Simulation summary

bare Ru(10-10), recoil ejection of Ru from the surface, kick along the outward normal to the Ru atom, which has 8 Ru-Ru bonds to the surface and is outermost, 0.92 nm² cell at 0 K, one trajectory after a recoil of 8.388 eV by r2SCAN molecular dynamics => normal kinetic energy of the Ru atom at 14.47 fs 7.34 eV, normal kinetic energy of the Ru atom at 26.91 fs 6.12 eV, normal kinetic energy of the Ru atom at 43.72 fs 4.49 eV, normal kinetic energy of the Ru atom at 63.71 fs 3.01 eV, normal kinetic energy of the Ru atom at 84.07 fs 2.00 eV, normal kinetic energy of the Ru atom at 114.57 fs 1.22 eV